Simulation summary

According to DFT-r2SCAN, a Co interstitial in HfC (Fm-3m) has a net Bader charge of cobalt of 0.21 e, a local magnetic moment on Co of 1.42 μ_B, a trace of the relaxation volume tensor of 16.5 Å^3, a minimum Co-C distance of 2.00 angstrom and a minimum Co-Hf distance of 2.30 angstrom. At the DFT-r2SCAN level, an extra Co atom in amorphous LaAlO3 (charge +1, mean over cells' lowest sites) (remark: a learned potential made the glass) shows a QB(Co) of 0.70 e and a M_tot of 2 μ_B.